Simulation summary

orthorhombic PtHfSi2 (Pmn21), neutral point defect Hf_Pt, 32-atom cell, μi = μi(pure element)
functional: MACE-MPA-0 (machine-learned potential)
defect formation energy: 0.40 eV

hexagonal InNi2La (P63/mmc), point defect Ba_La, substitution level 1/8
functional: HSE12
average DOS within approximately ±0.4 eV of the Fermi level: 0.505 states/eV per atom

orthorhombic ZnCd4S4Te (Imm2)
functional: r²SCAN
a-axis length: 4.184 Å
length of lattice vector b: 4.185 Å
unit-cell parameter c: 29.52 Å

MoAl4 (I4/m), (100) surface, 13.1 Å film
functional: r²SCAN
average DOS within approximately ±0.2 eV of the Fermi level: 0.438 states/eV per atom

monoclinic Al4Cu5Co (C2/m)
functional: PET-OMat-S (machine-learned potential)
remark: without LO-TO splitting
top zone-centre optical mode: 377 cm^-1

Mn2ZnC (R-3m), Ge substituting for C, 1 in 7
functional: HSE
remark: doubtful
total spin magnetic moment of the cell: 43.99 Bohr magnetons

cubic Co4FeHf (F-43m), point defect Al_Co, substitution level 1/16
functional: r²SCAN
a-axis length: 6.733 Å
average distance from the impurity site to the 6 nearest atoms: 2.396 Å
ΔV/V (per-atom volumes): 1.132 %

monoclinic ScY2C (C2/c)
functional: PET-OMAD-S (machine-learned potential)
bulk modulus K: 57 GPa